Simulation summary

At the r2SCAN+rVV10 level, C64Si36 glass (ρ = 2.861 g/cm³) (remark: a learned potential made the glass) shows a Young's modulus E of 300 GPa, a bond length averaged over all bonds of 1.808 Å, a formation energy per atom of 0.404 eV per atom and a hydrostatic stress (compression positive) of 0.61 GPa. According to r2SCAN+rVV10, Si45C39N16 glass (ρ = 2.355 g/cm³) (remark: a learned potential made the glass) has a Young's modulus E of 190 GPa, a bond length averaged over all bonds of 1.858 Å, a formation energy per atom of 0.0473 eV per atom and a hydrostatic stress (compression positive) of -7.5 GPa. According to r2SCAN+rVV10, C71Si29 glass (ρ = 1.996 g/cm³) (remark: a learned potential made the glass) has a Young's modulus E of 144 GPa, a bond length averaged over all bonds of 1.749 Å, a formation energy per atom of 0.540 eV per atom and a hydrostatic stress (compression positive) of -2.6 GPa. According to r2SCAN+rVV10, C82Si18 glass (ρ = 2.303 g/cm³) (remark: a learned potential made the glass) has a Young's modulus E of 216 GPa, an average CN of 3.30, a bond length averaged over all bonds of 1.638 Å, a formation energy per atom of 0.565 eV per atom and a hydrostatic stress (compression positive) of -2.2 GPa. At the r2SCAN+rVV10 level, Si55H37N8 glass (ρ = 1.890 g/cm³) (remark: a learned potential made the glass) shows a Young's modulus E of 59.1 GPa, a bond length averaged over all bonds of 2.237 Å, a formation energy per atom of 0.0350 eV per atom and a hydrostatic stress (compression positive) of 0.52 GPa. According to r2SCAN+rVV10, Si64N18C10H8 glass (ρ = 2.535 g/cm³) (remark: a learned potential made the glass) has a Young's modulus E of 156 GPa, a bond length averaged over all bonds of 2.065 Å, a formation energy per atom of -0.138 eV per atom and a hydrostatic stress (compression positive) of -0.37 GPa. According to r2SCAN+rVV10, C66H29Si5 glass (ρ = 1.727 g/cm³) (remark: a learned potential made the glass) has a Young's modulus E of 101 GPa, an average CN of 3.23, a bond length averaged over all bonds of 1.517 Å, a formation energy per atom of 0.253 eV per atom and a hydrostatic stress (compression positive) of -0.63 GPa. At the r2SCAN+rVV10 level, Si54N46 glass (ρ = 2.981 g/cm³) (remark: a learned potential made the glass) shows a Young's modulus E of 229 GPa, a bond length averaged over all bonds of 1.880 Å, a formation energy per atom of -0.746 eV per atom and a hydrostatic stress (compression positive) of 1.7 GPa. At the r2SCAN+rVV10 level, amorphous Si88H12 at 2.144 g/cm³ (remark: a learned potential made the glass) shows a Young's modulus E of 101 GPa, a bond length averaged over all bonds of 2.364 Å, a formation energy per atom of 0.243 eV per atom and a hydrostatic stress (compression positive) of -0.88 GPa. According to r2SCAN+rVV10, Si79N11B10 glass (ρ = 2.330 g/cm³) (remark: a learned potential made the glass) has a Young's modulus E of 123 GPa, an average CN of 3.84, a bond length averaged over all bonds of 2.202 Å, a formation energy per atom of 0.106 eV per atom and a hydrostatic stress (compression positive) of -1.2 GPa. According to r2SCAN+rVV10, amorphous Si63H37 at 1.683 g/cm³ (remark: a learned potential made the glass) has a Young's modulus E of 43.3 GPa, an average CN of 3.98, a bond length averaged over all bonds of 2.358 Å, a formation energy per atom of 0.183 eV per atom and a hydrostatic stress (compression positive) of -0.77 GPa. At the r2SCAN+rVV10 level, C46H32Si12B10 glass (ρ = 2.359 g/cm³) (remark: a learned potential made the glass) shows a Young's modulus E of 211 GPa, a bond length averaged over all bonds of 1.695 Å, a formation energy per atom of 0.217 eV per atom and a hydrostatic stress (compression positive) of 9.4 GPa. At the r2SCAN+rVV10 level, Si35N33H21C11 glass (ρ = 2.658 g/cm³) (remark: a learned potential made the glass) shows a Young's modulus E of 206 GPa, a bond length averaged over all bonds of 1.798 Å, a formation energy per atom of -0.625 eV per atom and a hydrostatic stress (compression positive) of -1.7 GPa. At the r2SCAN+rVV10 level, Si62N38 glass (ρ = 2.712 g/cm³) (remark: a learned potential made the glass) shows a Young's modulus E of 187 GPa, an average CN of 3.63, a bond length averaged over all bonds of 1.978 Å, a formation energy per atom of -0.568 eV per atom and a hydrostatic stress (compression positive) of -0.97 GPa. At the r2SCAN+rVV10 level, C64Si20N11H5 glass (ρ = 2.925 g/cm³) (remark: a learned potential made the glass) shows a Young's modulus E of 341 GPa, an average CN of 3.53, a bond length averaged over all bonds of 1.646 Å, a formation energy per atom of 0.222 eV per atom and a hydrostatic stress (compression positive) of 8.1 GPa. According to r2SCAN+rVV10, amorphous Si73C20H7 at 2.501 g/cm³ (remark: a learned potential made the glass) has a Young's modulus E of 154 GPa, a bond length averaged over all bonds of 2.168 Å, a formation energy per atom of 0.223 eV per atom and a hydrostatic stress (compression positive) of -0.034 GPa. According to r2SCAN+rVV10, C45B34Si21 glass (ρ = 2.609 g/cm³) (remark: a learned potential made the glass) has a Young's modulus E of 295 GPa, a bond length averaged over all bonds of 1.753 Å, a formation energy per atom of 0.169 eV per atom and a hydrostatic stress (compression positive) of -5.5 GPa. According to r2SCAN+rVV10, amorphous B80Si15N5 at 1.943 g/cm³ (remark: a learned potential made the glass) has a Young's modulus E of 163 GPa, an average CN of 5.14, a bond length averaged over all bonds of 1.848 Å, a formation energy per atom of 0.270 eV per atom and a hydrostatic stress (compression positive) of -5.4 GPa. At the r2SCAN+rVV10 level, C93H7 glass (ρ = 2.408 g/cm³) (remark: a learned potential made the glass) shows a Young's modulus E of 317 GPa, an average CN of 3.21, a bond length averaged over all bonds of 1.447 Å, a formation energy per atom of 0.523 eV per atom and a hydrostatic stress (compression positive) of 4.7 GPa. At the r2SCAN+rVV10 level, H40Si37B18C5 glass (ρ = 1.777 g/cm³) (remark: a learned potential made the glass) shows a Young's modulus E of 60.0 GPa, an average CN of 4.51, a bond length averaged over all bonds of 2.133 Å, a formation energy per atom of 0.101 eV per atom and a hydrostatic stress (compression positive) of 0.56 GPa. According to r2SCAN+rVV10, Si62H24N7O7 glass (ρ = 2.322 g/cm³) (remark: a learned potential made the glass) has a Young's modulus E of 98.6 GPa, a bond length averaged over all bonds of 2.162 Å, a formation energy per atom of -0.225 eV per atom and a hydrostatic stress (compression positive) of 4.3 GPa. At the r2SCAN+rVV10 level, Si10C90 glass (ρ = 3.299 g/cm³) (remark: a learned potential made the glass) shows a Young's modulus E of 645 GPa, an average CN of 3.91, a bond length averaged over all bonds of 1.616 Å, a formation energy per atom of 0.605 eV per atom and a hydrostatic stress (compression positive) of 13 GPa. According to r2SCAN+rVV10, Si52C23H18B7 glass (ρ = 1.902 g/cm³) (remark: a learned potential made the glass) has a Young's modulus E of 85.1 GPa, a bond length averaged over all bonds of 2.082 Å, a formation energy per atom of 0.275 eV per atom and a hydrostatic stress (compression positive) of -3.8 GPa. According to r2SCAN+rVV10, Si52H25C23 glass (ρ = 2.187 g/cm³) (remark: a learned potential made the glass) has a Young's modulus E of 113 GPa, a bond length averaged over all bonds of 2.073 Å, a formation energy per atom of 0.149 eV per atom and a hydrostatic stress (compression positive) of -1.3 GPa.